DFT results

Pb2Cd2SnSe5 in R-3m, No. 166, R-3m site ordering, fraction of unlike pairs = 0% / HSE06 hybrid DFT / calculated band gap: 0.9 eV
scheelite-type ErAsO4 / r2SCANh / volume: 11 Å³/atom
SrV10O15 in Cmce, +2% uniaxial strain along [010] / HSE06 hybrid DFT (remark: doubtful) / calculated band gap: 0.3 eV
ScBiO2 in R-3m, No. 166 / MACE-MPA-0 (machine-learned potential) (remark: without LO-TO splitting) / highest zone-center phonon: 566 cm-1